Computed values

compound & symmetry & system & method & remark & formation energy with the Fermi level at midgap [eV] & favoured charge state with the Fermi energy at the middle of the band gap [e] \\
\hline
GaInZnO₄ & R3m & cobalt substitutional on zinc (Co_Zn), with the pure elements as reservoirs & rev-vdW-DF2 with HSE06 band edges & not checked against measurements & 1.04 & 1 \\
rutile MgF2 & P42/mnm & In on Mg's site, with the pure elements as reservoirs & rev-vdW-DF2 with HSE06 band edges & not checked against measurements & 4.34 & 1 \\